Relaxed structures from a DFT study of the etch step *YF3 + HF(g) → *YF3-F + H (on 1 O), where F is shared with Y (HF splitting its H-F bond) on fluorinated bixbyite Y2O3(111), with 9.3 F per nm²

They can include metastable forms, forms that only their symmetry keeps from distorting, and reference structures, such as a clean host or a free molecule. Many lattices were held, and may come from another functional. Learned potentials proposed many of the starting structures, and made any amorphous part.

A slab (19 F, 1 H, 63 O and 48 Y atoms), relaxed in r2SCAN+rVV10 with the first 40 atoms held:
131
Lattice="14.9658 0 0 -7.4829 12.9608 0 0 0 25" pbc="T T F"
O -0.028 6.558 6
O -1.793 9.699 6
O 1.81 9.658 6.001
O 3.585 6.307 6.317
O -3.818 6.697 6.316
O 0.222 12.912 6.317
O 9.199 3.11 6.449
O 7.665 6.412 6.45
O 10.955 0.029 6.457
O 5.573 3.434 6.451
O 2.027 3.454 6.459
O 9.457 9.473 6.458
Y -0.003 8.639 6.75
Y 7.278 2.026 6.811
Y 9.565 5.29 6.811
Y 5.596 5.64 6.811
Y -1.866 5.791 6.893
Y 3.394 8.45 6.894
Y -1.538 11.675 6.894
Y 11.103 2.109 7.04
Y 3.754 2.286 7.041
Y 1.62 5.534 7.039
Y 7.582 8.562 7.041
Y -3.504 8.785 7.039
Y 1.873 11.597 7.039
Y 0.318 2.337 7.259
Y -5.621 11.512 7.259
Y 5.294 12.068 7.259
O 1.976 0.774 7.368
O 13.301 1.325 7.368
O 7.161 10.857 7.368
O 5.379 0.816 7.641
O 11.563 4.25 7.64
O 5.496 7.889 7.642
O -0.355 4.382 7.806
O 3.86 10.463 7.806
O -3.515 11.071 7.805
O -1.696 7.598 8.076
O 1.743 7.694 8.076
O -0.058 10.624 8.076
O 7.551 2.275 8.975
O 5.685 5.302 8.969
O 9.212 5.389 8.977
O 11.05 1.894 9.214
O 3.59 2.443 9.215
O 7.786 8.603 9.229
O 1.985 5.154 9.343
O 2.042 12.121 9.344
O 0.331 2.211 9.435
O -4.06 8.653 9.356
O -5.737 11.568 9.43
O 5.418 12.129 9.426
Y 11.033 4.173 9.847
Y 5.828 7.444 9.839
Y 2.074 0.866 9.877
Y 5.604 1.323 9.872
Y 13.179 1.346 9.881
Y 7.203 10.743 9.873
Y 0.003 4.378 10.004
Y -3.71 10.763 10.007
Y 3.694 10.801 10.013
Y 9.132 1.182 10.143
Y 7.479 4.291 10.091
Y 3.934 4.469 10.122
Y 9.354 7.287 10.149
Y 1.849 7.308 10.191
Y -2.111 7.701 10.187
Y 0.226 10.929 10.19
F 0.009 0.006 10.724
O -1.968 3.462 10.676
O -0.202 6.565 10.672
O 1.921 9.544 10.697
O 5.452 9.506 10.676
O -1.742 9.845 10.673
O -3.456 12.915 10.665
O 7.247 0.058 10.789
O 11.28 6.23 10.819
O 3.919 6.683 10.819
O 5.689 3.278 10.928
O 9.301 3.327 10.979
O 7.415 6.33 11.018
O 12.922 0.97 12.166
O 1.959 1.192 12.164
O 7.584 10.682 12.181
O 0.185 4.294 12.28
O 3.518 4.292 12.343
O -3.933 10.69 12.319
O 3.78 11.032 12.332
O 9.5 0.932 12.365
O 9.369 7.706 12.388
O 1.804 7.459 12.495
O -1.961 7.649 12.499
O 0.065 10.811 12.47
F 11.192 4.303 12.603
F 5.681 7.567 12.632
O 5.67 1.168 12.831
Y 5.618 9.827 12.842
Y 3.778 0.019 12.863
Y 0.013 0.12 12.945
Y -1.721 3.142 12.899
Y -0.083 6.467 12.931
Y 1.894 9.69 12.942
Y -1.86 9.782 12.936
O 7.46 4.16 12.979
Y 3.627 6.431 13.014
Y -3.742 6.562 13.022
Y 0.005 12.923 13.035
Y 9.353 3.119 13.129
Y 5.429 3.289 13.071
Y 7.554 6.381 13.149
Y 1.738 3.154 13.328
Y 9.308 9.751 13.262
Y 11.238 0.014 13.378
O -0.082 2.052 13.908
F -1.857 5.313 13.927
F 3.803 8.709 13.903
F 11.381 2.276 14.031
F -0.015 8.648 14.024
F -1.991 11.774 14.018
F -5.68 11.995 14.034
F 5.427 5.49 14.096
F 9.472 5.522 14.12
F 7.439 8.664 14.147
F 1.887 11.705 14.123
F 5.783 11.855 14.056
F 3.594 2.179 14.219
F 1.839 5.355 14.226
F -3.829 8.656 14.227
F 8.296 1.613 14.612
H 9.435 0.979 15.338
F 10.29 0.59 15.613

A slab (19 F, 1 H, 63 O and 48 Y atoms), relaxed in r2SCAN+rVV10 with the first 40 atoms held:
131
Lattice="14.9658 0 0 -7.4829 12.9608 0 0 0 25" pbc="T T F"
O -0.028 6.558 6
O -1.793 9.699 6
O 1.81 9.658 6.001
O 3.585 6.307 6.317
O -3.818 6.697 6.316
O 0.222 12.912 6.317
O 9.199 3.11 6.449
O 7.665 6.412 6.45
O 10.955 0.029 6.457
O 5.573 3.434 6.451
O 2.027 3.454 6.459
O 9.457 9.473 6.458
Y -0.003 8.639 6.75
Y 7.278 2.026 6.811
Y 9.565 5.29 6.811
Y 5.596 5.64 6.811
Y -1.866 5.791 6.893
Y 3.394 8.45 6.894
Y -1.538 11.675 6.894
Y 11.103 2.109 7.04
Y 3.754 2.286 7.041
Y 1.62 5.534 7.039
Y 7.582 8.562 7.041
Y -3.504 8.785 7.039
Y 1.873 11.597 7.039
Y 0.318 2.337 7.259
Y -5.621 11.512 7.259
Y 5.294 12.068 7.259
O 1.976 0.774 7.368
O 13.301 1.325 7.368
O 7.161 10.857 7.368
O 5.379 0.816 7.641
O 11.563 4.25 7.64
O 5.496 7.889 7.642
O -0.355 4.382 7.806
O 3.86 10.463 7.806
O -3.515 11.071 7.805
O -1.696 7.598 8.076
O 1.743 7.694 8.076
O -0.058 10.624 8.076
O 7.556 2.278 8.986
O 5.685 5.307 8.97
O 9.241 5.391 8.982
O 11.045 1.887 9.21
O 3.572 2.442 9.213
O 7.81 8.625 9.206
O 2.033 12.129 9.344
O 0.305 2.207 9.432
O 1.97 5.149 9.35
O -4.019 8.65 9.354
O -5.741 11.549 9.421
O 5.412 12.132 9.417
Y 2.05 0.858 9.838
Y 11.05 4.173 9.833
Y 5.822 7.453 9.821
Y 5.567 1.321 9.91
Y 13.168 1.333 9.896
Y 7.201 10.74 9.856
Y -0.005 4.367 10.015
Y -3.705 10.758 9.998
Y 3.693 10.798 9.999
Y 9.112 1.195 10.107
Y 3.933 4.465 10.115
Y 9.377 7.3 10.123
Y 7.485 4.33 10.152
Y 1.85 7.309 10.2
Y -2.09 7.706 10.198
Y 0.261 10.927 10.219
O -3.528 12.885 10.6
O -1.981 3.437 10.713
O -0.201 6.556 10.686
O 1.93 9.54 10.733
O 5.454 9.507 10.655
O -1.697 9.86 10.727
F 7.476 12.956 10.711
O 7.247 0.055 10.794
O 11.306 6.219 10.842
O 3.91 6.67 10.81
O 5.688 3.292 10.894
O 7.449 6.435 10.932
O 9.348 3.312 10.978
O 1.903 1.197 12.134
O 12.926 0.938 12.227
O 7.593 10.672 12.168
O 3.824 11.093 12.232
O 0.172 4.272 12.296
O 3.546 4.259 12.349
O -3.927 10.673 12.315
O 9.504 0.993 12.377
O 9.402 7.715 12.383
O 5.446 1.158 12.535
O 1.815 7.441 12.516
F 5.7 7.556 12.543
O -1.948 7.661 12.515
O 7.47 4.355 12.641
O 0.165 10.886 12.603
F 11.212 4.285 12.701
Y 3.657 0.005 12.806
Y 5.624 9.813 12.814
Y 0.004 0.122 12.936
Y -1.738 3.103 12.939
Y -0.07 6.447 12.942
Y 7.212 0.033 13.022
Y 5.509 3.268 13.037
Y 3.649 6.394 13.002
Y -3.719 6.567 13.033
Y 1.963 9.66 13.03
Y -1.822 9.783 12.96
Y 9.274 3.262 13.109
Y 7.563 6.471 13.07
H 9.302 0.755 13.342
Y 1.75 3.145 13.333
Y 9.315 9.755 13.256
Y 3.852 12.798 13.533
F 3.885 8.596 13.811
O -0.077 2.042 13.938
F 7.471 2.149 14.004
F -1.845 5.322 13.956
F -0.003 8.644 14.033
F -2.043 11.846 13.986
F -5.699 11.987 14.032
F 11.274 2.132 14.131
F 5.484 5.471 14.071
F 9.43 5.492 14.102
F 7.424 8.679 14.119
F 5.839 11.813 14.09
F 3.598 2.131 14.206
F 1.85 5.329 14.225
F -3.814 8.663 14.239
F 9.049 0.112 14.52
F 2.969 10.985 14.598

A slab (19 F, 1 H, 63 O and 48 Y atoms), relaxed in r2SCAN+rVV10 with the first 40 atoms held:
131
Lattice="14.9658 0 0 -7.4829 12.9608 0 0 0 25" pbc="T T F"
O -0.028 6.558 6
O -1.793 9.699 6
O 1.81 9.658 6.001
O 3.585 6.307 6.317
O -3.818 6.697 6.316
O 0.222 12.912 6.317
O 9.199 3.11 6.449
O 7.665 6.412 6.45
O 10.955 0.029 6.457
O 5.573 3.434 6.451
O 2.027 3.454 6.459
O 9.457 9.473 6.458
Y -0.003 8.639 6.75
Y 7.278 2.026 6.811
Y 9.565 5.29 6.811
Y 5.596 5.64 6.811
Y -1.866 5.791 6.893
Y 3.394 8.45 6.894
Y -1.538 11.675 6.894
Y 11.103 2.109 7.04
Y 3.754 2.286 7.041
Y 1.62 5.534 7.039
Y 7.582 8.562 7.041
Y -3.504 8.785 7.039
Y 1.873 11.597 7.039
Y 0.318 2.337 7.259
Y -5.621 11.512 7.259
Y 5.294 12.068 7.259
O 1.976 0.774 7.368
O 13.301 1.325 7.368
O 7.161 10.857 7.368
O 5.379 0.816 7.641
O 11.563 4.25 7.64
O 5.496 7.889 7.642
O -0.355 4.382 7.806
O 3.86 10.463 7.806
O -3.515 11.071 7.805
O -1.696 7.598 8.076
O 1.743 7.694 8.076
O -0.058 10.624 8.076
O 7.541 2.296 8.983
O 5.678 5.316 8.977
O 9.222 5.401 8.982
O 11.058 1.889 9.208
O 3.574 2.45 9.221
O 7.792 8.626 9.222
O -4.041 8.643 9.347
O 2.039 12.124 9.334
O 0.32 2.2 9.435
O 2.003 5.165 9.355
O -5.754 11.548 9.432
O 5.414 12.127 9.432
Y 11.046 4.178 9.834
Y 5.83 7.464 9.822
Y 2.062 0.858 9.861
Y 5.583 1.324 9.907
Y 13.178 1.353 9.871
Y 7.193 10.727 9.897
Y 0.018 4.376 10.004
Y -3.713 10.753 9.995
Y 3.677 10.793 9.988
Y 9.117 1.198 10.112
Y 3.951 4.471 10.145
Y 9.364 7.298 10.136
Y 7.483 4.321 10.16
Y 1.873 7.304 10.204
Y -2.096 7.698 10.19
Y 0.224 10.929 10.187
O -3.507 12.889 10.617
O -1.953 3.479 10.674
O -0.181 6.562 10.673
O 1.904 9.537 10.7
O 5.421 9.509 10.687
O -1.735 9.844 10.686
O 7.25 0.048 10.752
O 11.299 6.217 10.832
F 7.479 12.928 10.766
O 5.683 3.288 10.914
O 3.965 6.696 10.887
O 9.343 3.324 10.954
O 7.409 6.421 10.992
O 12.905 1.029 12.145
O 1.935 1.203 12.154
O 0.202 4.284 12.287
O 7.559 10.591 12.29
O -3.925 10.679 12.317
O 3.697 11.07 12.29
O 9.429 0.969 12.36
O 3.562 4.284 12.385
O 9.421 7.712 12.367
O 1.818 7.452 12.504
O -1.937 7.646 12.498
O 0.076 10.849 12.497
O 5.564 1.14 12.589
O 7.481 4.262 12.71
F 11.225 4.25 12.657
Y 3.736 0.012 12.824
Y -1.705 3.156 12.899
Y -0.062 6.464 12.931
F 5.807 7.693 12.883
Y 1.865 9.699 12.946
Y -1.851 9.786 12.943
Y 5.497 9.922 12.871
Y 7.411 0.025 12.988
Y 0.011 0.137 12.975
Y -3.714 6.546 13.019
Y 9.301 3.137 13.1
Y 5.516 3.244 13.064
Y 3.66 6.43 13.053
Y 7.608 6.383 13.129
Y 11.201 0.06 13.269
Y 1.773 3.151 13.333
Y -5.595 9.73 13.286
O -0.075 2.059 13.924
F -1.833 5.315 13.939
F 3.728 8.735 13.874
F -0.005 8.663 14.028
F -2.003 11.824 13.994
F -5.681 12 14.029
F 5.692 11.986 13.997
F 9.483 5.45 14.089
F 5.498 5.45 14.083
F 7.651 1.994 14.199
F 3.629 2.13 14.205
F 11.256 2.166 14.156
F 1.86 5.355 14.237
F -3.747 8.665 14.219
F 1.967 11.861 14.229
F 8.052 8.255 14.621
H 6.988 8.916 15.031
F 6.183 9.521 15.111

A slab (19 F, 1 H, 63 O and 48 Y atoms), relaxed in r2SCAN+rVV10 with the first 40 atoms held:
131
Lattice="14.9658 0 0 -7.4829 12.9608 0 0 0 25" pbc="T T F"
O -0.028 6.558 6
O -1.793 9.699 6
O 1.81 9.658 6.001
O 3.585 6.307 6.317
O -3.818 6.697 6.316
O 0.222 12.912 6.317
O 9.199 3.11 6.449
O 7.665 6.412 6.45
O 10.955 0.029 6.457
O 5.573 3.434 6.451
O 2.027 3.454 6.459
O 9.457 9.473 6.458
Y -0.003 8.639 6.75
Y 7.278 2.026 6.811
Y 9.565 5.29 6.811
Y 5.596 5.64 6.811
Y -1.866 5.791 6.893
Y 3.394 8.45 6.894
Y -1.538 11.675 6.894
Y 11.103 2.109 7.04
Y 3.754 2.286 7.041
Y 1.62 5.534 7.039
Y 7.582 8.562 7.041
Y -3.504 8.785 7.039
Y 1.873 11.597 7.039
Y 0.318 2.337 7.259
Y -5.621 11.512 7.259
Y 5.294 12.068 7.259
O 1.976 0.774 7.368
O 13.301 1.325 7.368
O 7.161 10.857 7.368
O 5.379 0.816 7.641
O 11.563 4.25 7.64
O 5.496 7.889 7.642
O -0.355 4.382 7.806
O 3.86 10.463 7.806
O -3.515 11.071 7.805
O -1.696 7.598 8.076
O 1.743 7.694 8.076
O -0.058 10.624 8.076
O 7.547 2.295 8.989
O 5.684 5.312 8.976
O 9.207 5.403 8.992
O 11.051 1.89 9.202
O 3.582 2.449 9.214
O 7.795 8.618 9.21
O 0.321 2.214 9.428
O 1.988 5.154 9.351
O -4.051 8.639 9.355
O -5.737 11.554 9.421
O 2.071 12.101 9.364
O 5.404 12.123 9.433
Y 2.071 0.864 9.845
Y 11.032 4.175 9.83
Y 5.803 7.463 9.814
Y 5.594 1.321 9.908
Y 13.173 1.354 9.863
Y 7.209 10.742 9.857
Y 0.004 4.373 10.005
Y -3.702 10.755 9.994
Y 3.709 10.759 10.023
Y 9.125 1.182 10.117
Y 3.944 4.468 10.135
Y 9.349 7.303 10.149
Y 7.479 4.326 10.177
Y 1.857 7.291 10.199
Y -2.115 7.687 10.194
Y 0.245 10.908 10.189
O -3.498 12.892 10.608
F -0.001 0.01 10.7
O 7.26 0.028 10.749
O -1.978 3.473 10.685
O -0.209 6.554 10.67
O 1.929 9.527 10.715
O 5.493 9.507 10.711
O -1.723 9.831 10.682
O 11.274 6.205 10.847
O 5.683 3.289 10.914
O 3.935 6.673 10.863
O 9.339 3.311 10.967
O 7.363 6.452 11.019
O 12.896 0.999 12.13
O 1.947 1.204 12.134
O 7.643 10.716 12.177
O 0.184 4.275 12.283
O -3.898 10.687 12.31
O 9.46 0.931 12.362
O 3.544 4.249 12.372
O 9.398 7.72 12.382
O 3.78 10.912 12.415
O 1.789 7.431 12.475
O -1.972 7.644 12.505
O 0.097 10.82 12.5
O 5.585 1.133 12.578
O 7.479 4.288 12.717
F 11.19 4.255 12.733
Y 3.751 0.014 12.815
Y 0.04 0.143 12.917
Y -1.724 3.139 12.905
Y -0.095 6.454 12.927
F 5.515 7.663 12.91
Y -1.848 9.782 12.937
Y 5.749 9.898 12.897
Y 7.428 0.003 12.985
Y -3.753 6.548 13.035
Y 1.865 9.66 12.975
Y 9.288 3.121 13.105
Y 5.519 3.236 13.06
Y 3.587 6.359 13.063
Y 7.521 6.443 13.138
Y 1.757 3.135 13.326
Y -5.601 9.759 13.268
Y 3.752 12.951 13.276
O -0.085 2.052 13.905
F -1.844 5.307 13.942
F -0.03 8.638 14.026
F -1.979 11.822 13.987
F -5.662 12.013 14.019
F 5.822 11.975 13.985
F 5.465 5.417 14.091
F 9.407 5.545 14.126
F 7.532 8.681 14.118
F 7.65 1.982 14.189
F 3.631 2.112 14.189
F 11.265 2.11 14.153
F 1.822 5.318 14.238
F -3.804 8.669 14.241
F 1.961 11.844 14.225
F 3.289 8.391 14.386
H 4.255 9.049 14.981
F 5.058 9.64 15.154

A slab (19 F, 1 H, 63 O and 48 Y atoms), relaxed in r2SCAN+rVV10 with the first 40 atoms held:
131
Lattice="14.9658 0 0 -7.4829 12.9608 0 0 0 25" pbc="T T F"
O -0.028 6.558 6
O -1.793 9.699 6
O 1.81 9.658 6.001
O 3.585 6.307 6.317
O -3.818 6.697 6.316
O 0.222 12.912 6.317
O 9.199 3.11 6.449
O 7.665 6.412 6.45
O 10.955 0.029 6.457
O 5.573 3.434 6.451
O 2.027 3.454 6.459
O 9.457 9.473 6.458
Y -0.003 8.639 6.75
Y 7.278 2.026 6.811
Y 9.565 5.29 6.811
Y 5.596 5.64 6.811
Y -1.866 5.791 6.893
Y 3.394 8.45 6.894
Y -1.538 11.675 6.894
Y 11.103 2.109 7.04
Y 3.754 2.286 7.041
Y 1.62 5.534 7.039
Y 7.582 8.562 7.041
Y -3.504 8.785 7.039
Y 1.873 11.597 7.039
Y 0.318 2.337 7.259
Y -5.621 11.512 7.259
Y 5.294 12.068 7.259
O 1.976 0.774 7.368
O 13.301 1.325 7.368
O 7.161 10.857 7.368
O 5.379 0.816 7.641
O 11.563 4.25 7.64
O 5.496 7.889 7.642
O -0.355 4.382 7.806
O 3.86 10.463 7.806
O -3.515 11.071 7.805
O -1.696 7.598 8.076
O 1.743 7.694 8.076
O -0.058 10.624 8.076
O 7.562 2.275 8.991
O 5.688 5.309 8.976
O 9.222 5.385 8.988
O 11.056 1.886 9.212
O 3.583 2.446 9.214
O 7.785 8.621 9.22
O 1.992 5.154 9.346
O -4.051 8.64 9.344
O 2.048 12.114 9.348
O 0.329 2.219 9.426
O -5.747 11.552 9.419
O 5.402 12.137 9.434
Y 2.072 0.861 9.842
Y 11.037 4.172 9.842
Y 5.818 7.453 9.827
Y 5.592 1.317 9.906
Y 13.19 1.364 9.85
Y 7.199 10.742 9.871
Y 0.013 4.381 10.002
Y -3.717 10.75 9.994
Y 3.685 10.795 10.012
Y 9.128 1.175 10.147
Y 3.949 4.464 10.131
Y 9.355 7.294 10.135
Y 7.491 4.307 10.166
Y 1.861 7.296 10.193
Y -2.112 7.693 10.189
Y 0.232 10.914 10.19
O -3.501 12.885 10.605
F 0.009 0.007 10.702
O -1.961 3.48 10.68
O -0.197 6.567 10.677
O 1.924 9.527 10.702
O 5.432 9.519 10.698
O -1.739 9.837 10.678
O 7.257 0.039 10.761
O 11.277 6.223 10.834
O 3.924 6.673 10.833
O 5.69 3.284 10.911
O 9.346 3.285 10.984
O 7.414 6.41 10.975
O 12.967 1.024 12.134
O 1.951 1.208 12.134
O 7.595 10.671 12.16
O 0.208 4.297 12.284
O -3.932 10.679 12.31
O 3.572 4.273 12.372
O 9.379 7.711 12.388
O 3.706 11.042 12.391
O 9.458 0.894 12.451
O 1.818 7.442 12.506
O -1.965 7.648 12.504
O 0.082 10.82 12.473
O 5.559 1.135 12.573
O 7.487 4.279 12.715
F 11.195 4.29 12.657
F 5.666 7.576 12.654
Y 3.734 0.007 12.811
Y 0.053 0.141 12.92
Y -1.696 3.175 12.905
Y -0.08 6.468 12.93
Y 1.875 9.647 12.949
Y -1.859 9.784 12.931
Y 5.615 9.836 12.855
Y 7.381 0 12.989
Y 3.653 6.404 13.028
Y -3.748 6.557 13.029
Y 9.3 3.125 13.124
Y 5.528 3.239 13.062
Y 7.557 6.424 13.109
Y 11.36 0.087 13.272
Y 1.778 3.155 13.328
Y 9.307 9.754 13.255
O -0.062 2.063 13.904
F -1.837 5.317 13.939
F 3.797 8.709 13.917
F -0.018 8.635 14.017
F -2 11.821 13.981
F 5.846 11.875 13.968
F -5.683 12.003 14.017
F 11.344 2.24 14.084
F 5.491 5.459 14.092
F 9.436 5.511 14.124
F 7.427 8.701 14.142
F 7.613 1.997 14.182
F 3.634 2.126 14.194
F 1.869 5.339 14.237
F -3.827 8.661 14.23
F 1.548 11.558 14.499
H 2.439 12.053 15.146
F 3.338 12.574 15.432
